Computed values

B3PW91 run on hexagonal YFCl2 (P63/mmc) finished: calculated energy band gap = 6.26 eV
HSE06 run on tetragonal AsTaO4 (I41/a) finished: calculated energy band gap = 3.15 eV